Simulation summary

Formula & Symmetry & Case & Functional & Remark & Result \\
\hline
homoepitaxial Rh adatom on fcc Rh(311) & - & ideal truncation of the bulk crystal & PBEsol & the same calculation in r2SCAN missed its lab check & barrier height for migration along the [0-11] direction 0.69 eV; sum of the formation and migration energies for diffusion along [0-11] 1.24 eV; barrier height for migration crosswise to [0-11] 1.56 eV; sum of the formation and migration energies for diffusion across [0-11] 2.10 eV \\
diffusion of the As interstitial or interstitialcy in bulk diamond-cubic Si & - & q = 0 & PBEsol & not checked against measurements & E$_{m}$ 0.24 eV \\
TiN & Fm-3m, #225 & lithium diffusion via vacancies, occupying the Ti lattice site, associated with a missing Ti atom & r2SCAN & not checked against measurements; activation energies built on it missed their lab check & migration energy for three-dimensional diffusion 3.31 eV; highest saddle-point energy for solute jumps, relative to the most stable solute–vacancy pair 1.72 eV \\
LaAl$_{2}$ & Fd-3m, #227 & native lanthanum interstitial & PBEsol & the same calculation in r2SCAN missed its lab check on diffusion in compounds; its lowest form is La on Al's site plus Al interstitial; a lower path may exist & migration energy 1.35 eV; E$_{a}$ of diffusion including the defect formation energy, stoichiometric compound at 300 °C 5.60 eV; migration energy referenced to the lowest-energy metastable state on the migration path 0.13 eV \\
diffusion of the Co self-interstitial along the coincidence interface of B20 CoSi(001) with two sheets of graphene & - & 4 surface cells on 15 of graphene, rotated 15°, with graphene strained by 0.8% and -3% & rev-vdW-DF2 & the same calculation in r2SCAN missed its lab check; an idealized interface; not relaxed in its magnetic state; the interface was relaxed in a higher electronic state & migration activation energy E$_{a}$,m parallel to [100] 1.44 eV \\
monoclinic Ga$_{2}$O$_{3}$ & - & migration of the sodium interstitial, path: the lowest for long-range travel along one line, charge +1 & PBEsol & not checked against measurements & migration energy 0.35 eV; pressure derivative of the migration barrier, dE_m/dP 1.1 Å^3; strain derivative of the migration barrier for biaxial strain in the (001) plane (tensile positive) -5 meV/%; strain derivative of the migration barrier for uniaxial stress along [100] (tensile strain positive) -28 meV/% \\
ordered Hf$_{0.5}$Zr$_{0.5}$O$_{2}$ & Pc, #7 & migration of the carbon interstitial, an ordered alloy, path: the lowest for long-range travel along one line, charge -2 & r2SCAN & not checked against measurements & migration energy 1.28 eV \\
TiB2 & P6/mmm & Co migration by the vacancy mechanism, on Ti's site, paired with a vacancy of Ti & r2SCAN & not checked against measurements; activation energies built on it missed their lab check & migration energy in the (001) plane 5.03 eV; upper bound on the migration barrier for three-dimensional diffusion 8.74 eV; highest saddle-point energy for solute jumps, relative to the most stable solute–vacancy pair 2.17 eV \\
TaAl$_{3}$ & I4/mmm, #139 & tantalum vacancy defect, tetragonal D0_22-ordered, space group I4/mmm (No. 139) & PBEsol & the same calculation in r2SCAN missed its lab check on diffusion in compounds; a lower path may exist & E$_{m}$ in the basal plane 4.17 eV; E$_{a}$ for diffusion in the a–b plane, formation energy included, stoichiometric material at 300 °C 5.46 eV \\
α-quartz SiO$_{2}$ & - & migration of the platinum interstitial, path: the lowest for long-range travel along one line, charge 0 & r2SCAN & not checked against measurements & migration energy 0.47 eV \\
Ti5Si3 & P63/mcm & Co migration by the vacancy mechanism, on Ti's site, paired with a vacancy of Ti & RPBE on r2SCAN geometries & not checked against measurements; activation energies built on it missed their lab check & energy barrier for migration parallel to [001] 2.45 eV; upper bound on the migration barrier for three-dimensional diffusion 3.07 eV; highest saddle-point energy for solute jumps, relative to the most stable solute–vacancy pair 2.11 eV \\
4H-SiC & - & $\mathrm{Vac_{Si}}$-mediated $\mathrm{Se_{Si}}$ diffusion, path: the lowest for long-range travel within one plane, charge -2 & r2SCAN & not checked against measurements & migration energy 5.15 eV \\
diffusion of the Al vacancy along the coincidence interface of Al-terminated θ-CuAl2(001) with O-terminated α-quartz SiO2(0001) & - & matched at 3:5 surface cells, rotated by 15°, SiO2 strained by 3.5% and -0.4% & PBEsol & the same calculation in r2SCAN missed its lab check; an idealized interface; may depend on the cell's width & migration activation energy E$_{a}$,m parallel to [010] 1.13 eV; migration activation energy E$_{a}$,m parallel to [-100] 1.13 eV; lowest activation energy for migration along the boundary minus that in the bulk 0.61 eV; migration barrier in the easiest direction minus the bulk's, plus the segregation energy -0.70 eV \\
AlNi & Pm-3m, #221 & tantalum diffusion via vacancies, occupying the Ni lattice site, associated with a missing Ni atom & RPBE on r2SCAN geometries & not checked against measurements; an upper bound; activation energies built on it missed their lab check & migration energy for three-dimensional diffusion 2.40 eV; highest saddle-point energy for solute jumps, relative to the most stable solute–vacancy pair 1.51 eV \\
TiSi$_{2}$ & Fddd, #70 & silver diffusion via vacancies, substitutional on the Si site, paired with V_Si, lattice parameters a < b < c & PBEsol on r2SCAN geometries & not checked against measurements; activation energies built on it missed their lab check & migration energy in the (001) plane 1.13 eV; upper bound on the migration barrier for three-dimensional diffusion 1.24 eV; highest saddle-point energy for solute jumps, relative to the most stable solute–vacancy pair 0.84 eV \\
fluorite-type CoSi$_{2}$ & Fm-3m, #225 & $\mathrm{Vac_{Co}}$-mediated $\mathrm{Nb_{Co}}$ diffusion, path: the lowest for long-range travel & RPBE & not checked against measurements & migration energy 2.33 eV \\
Ti$_{2}$N & P4$_{2}$/mnm, #136 & migration of the platinum interstitial & r2SCAN & not checked against measurements & energy barrier for migration parallel to [001] 0.57 eV; migration energy for three-dimensional diffusion 2.08 eV; solution energy at the highest saddle point, relative to bulk Pt 4.17 eV \\
vacancy V_Al on Ca-terminated Al$_{2}$Ca(311) (Strukturbericht C15) & - & unreconstructed surface, lowest-energy termination & RPBE & the same calculation in r2SCAN missed its lab check on pure metals' adatoms; a lower path may exist; this ideal face wouldn't be stable in equilibrium & barrier height for migration crosswise to [0-11] 1.54 eV; effective diffusion barrier across [0-11], formation energy plus migration barrier, stoichiometric crystal at 300 °C 1.75 eV \\
TaTiN$_{2}$ & I4$_{1}$/amd, #141 & migration of the tungsten interstitial, atomically ordered alloy & PBEsol on r2SCAN geometries & not checked against measurements & energy barrier for migration parallel to [100] 1.30 eV; migration energy for three-dimensional diffusion 1.30 eV; solution energy at the highest saddle point, relative to bulk W 11.14 eV \\
diamond-cubic Ge & Fd-3m & Na migration by the interstitial mechanism, path: the lowest for long-range travel, charge +1 & PBEsol & - & migration energy 0.89 eV \\
the Si vacancy on Si/Ta-terminated CuAl2-type Ta2Si(110) & - & ideal cut, lowest-energy termination & PBEsol & the same calculation in r2SCAN missed its lab check on pure metals' adatoms; its lowest form is Ta vacancy plus Ta on Si's site; this ideal face wouldn't be stable in equilibrium & barrier height for migration along the [001] direction 0.81 eV; diffusion activation energy parallel to [001], including the defect formation energy, for the stoichiometric crystal at 300 °C 2.14 eV; E$_{TS}$ − E(lowest metastable state) on the migration path along [001] 0.68 eV; barrier height for migration crosswise to [001] 2.01 eV; effective diffusion barrier across [001], formation energy plus migration barrier, stoichiometric crystal at 300 °C 3.33 eV; E$_{TS}$ − E(lowest metastable state) on the migration path across [001] 1.87 eV \\
RuSi & Pm-3m & interstitial Ru & RPBE & the same calculation in r2SCAN missed its lab check on diffusion in compounds; a lower path may exist & migration energy 0.59 eV; E$_{a}$ of diffusion including the defect formation energy, stoichiometric compound at 300 °C 8.03 eV \\
β-Si$_{3}$N$_{4}$ & - & $\mathrm{Vac_{N}}$-mediated $\mathrm{S_{N}}$ diffusion, path: the lowest for long-range travel, charge +2 & HSE06 & not checked against measurements & migration energy 5.23 eV \\
alpha-Ti & P63/mmc & F migration by the interstitial mechanism, path: the lowest for long-range travel & RPBE & - & migration energy 1.20 eV \\
Nb$_{2}$N & P-31m, #162 & migration of the nickel interstitial & r2SCAN & not checked against measurements & migration energy in the (001) plane 1.58 eV; migration energy for three-dimensional diffusion 2.57 eV; solution energy at the highest saddle point, relative to bulk Ni 4.65 eV \\
periclase (MgO) & - & migration of the arsenic interstitial, path: the lowest for long-range travel, charge -1 & HSE06 & not checked against measurements & migration energy 1.01 eV; pressure derivative of the migration barrier, dE_m/dP 3.7 Å^3; dE_m/dε for in-plane biaxial strain, (001) plane (ε > 0 in tension, min. over orientations) -159 meV/%; rate of change of the diffusion barrier with equibiaxial tensile strain in the (001) plane, highest value over orientations 1 meV/%; lowest (signed) strain coefficient of the migration energy among orientations, under uniaxial tension along [110] -162 meV/%; upper limit over orientations of the slope of hopping barrier versus tensile strain, uniaxial loading along [110] 10 meV/% \\
WC & P-6m2, #187 & silver diffusion via vacancies, occupying the W lattice site, associated with a missing W atom & r2SCAN & not checked against measurements; activation energies built on it missed their lab check & migration energy in the (001) plane 4.06 eV; upper bound on the migration barrier for three-dimensional diffusion 4.52 eV; highest saddle-point energy for solute jumps, relative to the most stable solute–vacancy pair 2.66 eV \\
TaC & Fm-3m, #225 & migration of the ruthenium interstitial & optB86b-vdW on r2SCAN geometries & not checked against measurements & migration energy for three-dimensional diffusion 1.11 eV; solution energy at the highest saddle point, relative to bulk Ru 10.05 eV \\
diffusion of the interstitial O along the Σ3 (111)[1-10] symmetric tilt grain boundary in CsCl-type RuAl & - & - & r2SCAN & not checked against measurements & migration activation energy E$_{a}$,m parallel to [1-10] 1.29 eV; migration activation energy E$_{a}$,m parallel to [11-2] 1.29 eV; lowest activation energy for migration along the boundary minus that in the bulk -0.31 eV; migration barrier in the easiest direction minus the bulk's, plus the segregation energy -0.92 eV \\
Ta2N & P-31m & Ti migration by the vacancy mechanism, on Ta's site, paired with a vacancy of Ta & PBEsol on r2SCAN geometries & not checked against measurements; activation energies built on it missed their lab check & migration energy in the (001) plane 3.56 eV; upper bound on the migration barrier for three-dimensional diffusion 4.14 eV; highest saddle-point energy for solute jumps, relative to the most stable solute–vacancy pair 3.56 eV \\
fcc Cu & - & $\mathrm{Vac_{Cu}}$-mediated $\mathrm{Zn_{Cu}}$ diffusion, path: the lowest for long-range travel & RPBE & - & migration energy 0.70 eV \\
MoC & P-6m2, #187 & copper diffusion via vacancies, occupying the C lattice site, associated with a missing C atom & optB86b-vdW on r2SCAN geometries & not checked against measurements; activation energies built on it missed their lab check & migration energy in the (001) plane 1.87 eV; upper bound on the migration barrier for three-dimensional diffusion 4.60 eV; highest saddle-point energy for solute jumps, relative to the most stable solute–vacancy pair 0.63 eV \\